{"formula": "O-deficient site (V_O) with added F close to the a-SiO2/a-InGaZnO4 interface", "case": "0.8 Å into the amorphous InGaZnO4 from interface 1", "xc": "r²SCAN", "remark": "one site in one model; a lower structure may be missing; not checked against measurements", "E_bind of F (isolated-atom reference, positive = stable against loss of the atom), EF at the amorphous InGaZnO4 VBM [eV]": 4.31, "E_bind of F (isolated-atom reference, positive = stable against loss of the atom), EF at mid-gap of amorphous InGaZnO4 [eV]": 5.07, "E_bind of F (isolated-atom reference, positive = stable against loss of the atom), EF at the amorphous InGaZnO4 CBM [eV]": 5.82}